Computed values

Calculations on an In atom (bonded to 6 O; 3.67 Å from the defect) at an O vacancy holding two H (charge 0; as two H on metals; the missing O was bonded to 3 In and 1 Zn; nearest metals Zn at 1.9 Å, In at 2.1 Å, In at 2.2 Å, In at 2.8 Å and In at 3.0 Å) in amorphous In-Zn oxide (In:Zn = 1:1) with r²SCAN (remark: such values missed their lab check, which had only other elements; a learned potential made the glass) yield a nuclear quadrupole interaction constant C_Q(¹¹⁵In) of -139 MHz and a quadrupolar asymmetry of 0.86.
With LAK on r²SCAN geometries, we obtain for an In atom (bonded to 5 O; 3.66 Å from the defect) at an O vacancy with one H 3.5 Å away (charge -1; as H on metal; the missing O was bonded to 1 Ga and 3 Zn; the metals nearest to the vacant site are Zn at 1.5 Å, Ga at 1.7 Å, Zn at 2.0 Å, In at 3.3 Å and Ga at 3.5 Å) in amorphous In-Ga-Zn oxide (In:Ga:Zn = 3:2:1) (remark: such values missed their lab check, which had only other elements; a learned potential made the glass; metals trap two of the electrons, and in HSE06 such forms are almost never as stable as charge +1) a nuclear quadrupole interaction constant C_Q(¹¹⁵In) of 55 MHz.